Simulation summary

Calculations on In3BiTe6 in P21/m with rVV10 yield a density of states within about 0.4 eV of the Fermi energy of 0.259 states/eV per atom, a G_VRH of 9.35 GPa, an isotropic Young's modulus in the Voigt–Reuss–Hill (VRH) scheme of 25.07 GPa and a Poisson's ratio (Hill) of 0.340.

Calculations on titanium incorporated on the vanadium sublattice in WV2 in I4/mmm (1 in 18) with r²SCAN yield a unit-cell edge length a of 3.062 Å, a c of 9.096 Å, a mean dopant–neighbour distance over the 8 closest atoms of 2.688 Å and a lattice volume change on a per-atom basis of 0.839 %.